Calculated properties

r2SCAN+rVV10 run on Y in place of Zr at the 180° domain wall on (100) in polar orthorhombic (Pca21) ZrO2, with the tetragonal pattern kept and the polar layers in register, charge -1, defect at (0, 0, 0) of the non-polar parent's cell, one defect per 51 Å² of wall (remark: not checked against measurements; the fixed cell favours places midway through a step; uncorrected for its images' field, which can attract the wall) finished: binding energy between defect and domain wall, Eb > 0 for attraction = 0.062 eV
r2SCAN+rVV10//rev-vdW-DF2 run on MoCl5 on Si-terminated tetragonal MoSi2(112) at an initial Si adatom coverage of 16.9 × 10¹⁴ cm⁻², in-plane cell area 1.24 nm² (remark: the same calculation in rev-vdW-DF2 missed its lab check on clean surfaces; the surface itself rearranges; the layer rearranges into a lower form than its reference; the layer has a lower arrangement that the search missed) finished: E_ads (negative if bound) = -3.83 eV
DFT (PBEsol) run on single Cu adatom on Ru(0001) with 0.25 ML Si substituted into the top layer (remark: the added element's arrangement is assumed) finished: distance to the closest Ru atom at the transition state for the easiest surface hop = 2.43 Å, transition-state height above the clean surface's topmost atom, for the lowest-barrier hop = 1.94 Å, Bader charge at the saddle point for the most favorable hop = 0.06 e, Hirshfeld spin moment (absolute value) of the diffusing adatom at the top of the lowest hopping barrier = 0.00 Bohr magnetons
DFT (r2SCAN) run on amorphous InGaZnO4, O atom (bonded to 2 In and 1 Zn; 2.89 Å from the defect) at an O vacancy (charge +2; the missing O was bonded to 1 In, 1 Ga and 2 Zn; nearest metals Zn at 1.9 Å, Ga at 2.1 Å, Zn at 2.5 Å, In at 3.0 Å and Ga at 3.1 Å) (remark: such values missed their lab check; a learned potential made the glass) finished: oxygen-17 quadrupolar coupling C_Q = 4.86 MHz, EFG asymmetry parameter η = 0.89
HSE06 + Boltzmann transport with a constant mean free path run on Cd3In (Pm-3m), r2SCAN structure (remark: not checked against measurements; the lattice has imaginary phonons at 295 K in one or more functionals) finished: transverse orbital magnetoresistance Δρ/ρ at Bλ = 100 T nm (averaged over three axes) = 2.4 %, transverse orbital magnetoresistance Δρ/ρ at Bλ = 1000 T nm (averaged over three axes) = 52 %, longitudinal Lorentz-force magnetoresistance Δρ/ρ0 (three-axis mean, B × mean free path = 100 T nm) = 2.0 %, longitudinal Lorentz-force magnetoresistance Δρ/ρ0 (three-axis mean, B × mean free path = 1000 T nm) = 36 %
r2SCAN+rVV10 run on Mo(CO)6 adsorbed on amorphous Si3N4 with 4.3 NH2 and 4.3 NH per nm², 0.86 intact molecules per nm² (remark: one small patch, and a learned potential made the glass; the surface is metastable, as it has a lower form; at best metastable, as a reacted form is lower in r2SCAN+rVV10) finished: length of the shortest N-H···O H-bond, measured from the surface H atom to the acceptor = 2.26 Å, largest adsorption-induced change in Mo-C bond length = 0.011 Å
DD-PBE0 on HSE06 geometries run on wurtzite GaN, Cu_Ga defect, charge +1, spin 3/2, about C3v symmetry, nucleus: N with 1 Cu at 1.96 Å and 3 Ga at 1.97 to 1.98 Å, 1.96 Å from the atom with the most spin, mean of 3 alike finished: isotropic ¹⁴N hfcc = 8.30 MHz, ¹⁴N anisotropic hyperfine constant b (A∥ = a + 2b) = 5.14 MHz, ¹⁴N nuclear quadrupole coupling constant = 1.76 MHz, net spin within the atom's Voronoi cell = 0.412 electrons
scalar-relativistic LDA run on isolated neutral He–Kr diatomic system, lowest-energy electronic solution found, vs. two non-interacting atoms (remark: the same calculation in r2SCAN missed its lab check on noble gases' repulsion below 80 eV) finished: interaction energy ΔE_int at 0.07 Å = 8677.3 eV, interaction energy ΔE_int at 0.1 Å = 5086.2 eV, interaction energy ΔE_int at 0.125 Å = 3541.0 eV, interaction energy ΔE_int at 0.15 Å = 2572.1 eV, interaction energy ΔE_int at 0.2 Å = 1476.3 eV, interaction energy ΔE_int at 0.25 Å = 927.1 eV
r2SCAN+rVV10 run on amorphous HfO2 surface with 6.7 F atoms per nm², reaction MoF6 → MoF5* + F* (with one of the surface's O pulled off it and onto the Mo in the product's settled form), A = 1.19 nm² per cell (remark: not checked against measurements; one patch of a glass that a learned potential made; the slab has a lower form) finished: annealed-surface reaction energy, separated reactants to adsorbed products = -2.40 eV
r2SCAN on r2SCAN+rVV10 geometries run on Si(111), with one H on each top Si atom, O atom (in C5H3F6O2; bonded to H and C; donating an H bond to O) of reacted hexafluoroacetylacetone (enol) (turned into C5H3F6O2 (with H from the slab, on Si)), coverage 0.87 per nm² (remark: other products may be lower) finished: O Bader charge (ground state) = -1.18 e, final-state Bader charge of O, including the core-hole charge = -0.74 e, Bader electrons gained by the adsorbate upon core-hole creation (overestimates the charge transfer) = 0.11
rev-vdW-DF2 run on *NHNH → *NHN + *H over Mo(110) (remark: not checked against measurements) finished: reaction energy for separately adsorbed reactants and products = -0.49 eV
PBE0-D3(BJ)//ωB97X-D3(BJ) run on gas-phase ion-pair formation e⁻ + Mo(iPr)Cl5 → MoCl5⁻ + iPr⁺ + e⁻ (remark: not checked against measurements) finished: reaction threshold energy from thermochemistry at 0 K = 3.70 eV
transition-state theory on HSE06-D3(BJ)//r2SCAN+rVV10 run on amorphous SiO2 with 4.1×10¹⁴ OH/cm², bis(ethylcyclopentadienyl)ruthenium adsorbed on a full inhibitor layer of (diethylamino)trimethylsilane (bound by SiMe3(NEt2) + H* → SiC3H9* + C4H11N; 2.8 per nm²), A = 1.45 nm² per cell (remark: not checked against measurements; one patch of a glass that a learned potential made; the slab has a lower form; with estimated vibrations) finished: log10 of the rate coefficient for molecular desorption in s⁻¹ at 150 °C = 11.8
B2GP-PLYP-D3(BJ)//ωB97X-D3(BJ) run on gas-phase dissociative electron attachment e⁻ + SnMe(OH)2 → Sn(OH)2⁻ + CH3 (remark: not checked against measurements) finished: reaction threshold energy from thermochemistry at 0 K = 0.20 eV
rev-vdW-DF2 run on decomposition of adsorbed AlCp(N(CH3)2)2 to adsorbed AlCp(N(CH3)2) and adsorbed N(CH3)2 on the Al/Co-terminated (110) surface of CoAl (remark: this method missed its lab check) finished: saddle-point energy with respect to the gaseous reactant = -2.76 eV
detailed balance with unit sticking on r2SCAN+rVV10//rev-vdW-DF2 run on cyclo[CH2CH2CH2CH2CH2CH2] adsorbed on Ir(111) (remark: the same calculation in rev-vdW-DF2 missed its lab check on binding energies) finished: desorption rate constant at 200 °C, log10(k/s⁻¹) = 5.7, desorption rate constant at 300 °C, log10(k/s⁻¹) = 7.4, desorption rate constant at 400 °C, log10(k/s⁻¹) = 8.6